DFT results

Crystal	Space group	Case	measured	Theory	Remark	Result
TaHf6B7	C2/m	-	-	PBE	-	DOS within ~0.4 eV of E_F 0.490 states/eV per atom
WTaC2	P4/mmm	-	-	PBE	-	DOS within ~0.4 eV of E_F 0.432 states/eV per atom; total energy with respect to the R-3m-ordered phase 14.17 meV/atom
CoK2Se2	Ibam	FM state	-	PBEsol	-	DOS within ~0.4 eV of E_F 0.645 states/eV per atom; spin polarization around the Fermi energy -70.78 %; max. atomic spin moment m_s 2.138 Bohr magnetons
NiCo2PdSi8	C2/m	-	-	PBEsol	-	DOS within ~0.4 eV of E_F 0.207 states/eV per atom
pyrite-type IrSe2	-	-	-	r2SCAN	-	DOS within ~0.4 eV of E_F 0.704 states/eV per atom
CoZn4MgO6	P3m1	-	-	PBE	not the ground state	DOS within ~0.4 eV of E_F 0.128 states/eV per atom; spin polarization around the Fermi energy -82.93 %; max. atomic spin moment m_s 2.368 Bohr magnetons
Ag2Ba3	R-3	-	-	PW91	-	DOS within ~0.4 eV of E_F 0.839 states/eV per atom
PdPtFe2	Cmcm	-	-	WC	-	DOS within ~0.4 eV of E_F 0.775 states/eV per atom; spin polarization around the Fermi energy -50.05 %; max. atomic spin moment m_s 2.989 Bohr magnetons
Al4Ga2N3Sb3	P3m1	-	-	LDA	-	DOS within ~0.4 eV of E_F 0.292 states/eV per atom
BiMn	Cmcm	-	BiMn (NiAs type, P63/mmc): ordered moment 3.95 μB (for Mn, neutron diffraction)	LAK	-	DOS within ~0.4 eV of E_F 0.360 states/eV per atom; spin polarization around the Fermi energy 2.50 %; max. atomic spin moment m_s 3.867 Bohr magnetons
PbSiCSn	Cm	at 0.5 GPa	-	r2SCAN	-	DOS within ~0.4 eV of E_F 0.312 states/eV per atom
Y2HgP2Br2	R3m	-	-	PBE	doubtful	DOS within ~0.4 eV of E_F 0.156 states/eV per atom
HfVSSe3	P3m1	-	-	PBE+D3(BJ)	-	DOS within ~0.4 eV of E_F 0.435 states/eV per atom; spin polarization around the Fermi energy 57.20 %; max. atomic spin moment m_s 1.152 Bohr magnetons
OsCrO6	P4/mbm	biaxially strained by +0.5% in the (001) plane	-	r2SCAN	-	DOS within ~0.4 eV of E_F 0.423 states/eV per atom; strain energy 0.373 meV/atom; mean biaxial stress (tension positive) 1.378 GPa
Ga2AlN2P	P3m1	-	-	PBEsol	-	DOS within ~0.4 eV of E_F 0.067 states/eV per atom
MoCrN2	P-3m1	P-3m1-ordered, unlike-pair fraction 25%	-	r2SCAN	doubtful: the cells may differ in a second way, such as a distortion that only some of them made, so their differences needn't come from the stated change	DOS within ~0.4 eV of E_F 0.670 states/eV per atom